DFT results

## Li2ZnBe3B2O8 in P-4
PBE0 results
PBE0 band gap: 7.95 eV